Calculated properties

BaCa2MgSi2O8 (space group P-3m1) / DFT (r2SCAN) / computed band gap: 5.68 eV
Sc3CoRu2Sn3 (space group P-62m) / hybrid DFT (HSE06) / computed band gap: 0.00 eV
IrPt2Au (space group R-3m) / hybrid DFT (HSE06) / computed band gap: 0.00 eV
PuCl2 (space group P-3m1) / hybrid DFT (HSE06) / computed band gap: 0.00 eV
Sr3Cu3(PO4)4 (space group P2_1/c) / hybrid DFT (HSE06) / computed band gap: 3.80 eV
SrCr2SnO6 (space group R3) / hybrid DFT (HSE06) / computed band gap: 3.57 eV
Zr3Co2Ru (space group Cmmm) / DFT (r2SCAN) / computed band gap: 0.00 eV
Cs3Lu2Cl9 (space group R-3c) / r2SCAN+rVV10 / computed band gap: 5.58 eV
Sr6La4Zn3Ru2O20 (space group P1) / hybrid DFT (HSE06) / computed band gap: 2.06 eV
Ag4(SeO4)I2 (space group Pna2_1) / hybrid DFT (HSE06) / computed band gap: 2.11 eV
Ba2AgAtO6 (space group R-3) / hybrid DFT (HSE06) / computed band gap: 0.00 eV
Zr2TiNi2Pd2As4 (space group Pm) / hybrid DFT (HSE06) / computed band gap: 0.00 eV
LaIrAl4 (space group Cmcm) / DFT (r2SCAN) / computed band gap: 0.00 eV
Ni2MnF6 (space group P-31m) / hybrid DFT (HSE06) / computed band gap: 5.08 eV
Fe2(SeO3)3·H2O (space group P2_1/c) / hybrid DFT (HSE06) / computed band gap: 3.60 eV
Ba2MnPaS5 (space group Cmc2_1) / hybrid DFT (HSE06) / computed band gap: 1.62 eV
FeAmO3 (space group Pnma) / hybrid DFT (HSE06) / computed band gap: 2.76 eV
Cu2HfSe3 (space group C2/m) / hybrid DFT (HSE06) / computed band gap: 1.27 eV
Ba2SiTe4 (space group Pnma) / r2SCAN+rVV10 / computed band gap: 1.12 eV
Ca2Au6Si (space group Fm-3m) / hybrid DFT (HSE06) / computed band gap: 0.00 eV
Gd3SbO3 (space group C2/m) / hybrid DFT (HSE06) / computed band gap: 1.13 eV
SrCa3Se4 (space group P4/mmm) / hybrid DFT (HSE06) / computed band gap: 2.98 eV
C28H12F4I2N2 (space group P-1) / r2SCAN+rVV10 / computed band gap: 1.79 eV
β-RbCuC2 / hybrid DFT (HSE06) / computed band gap: 2.98 eV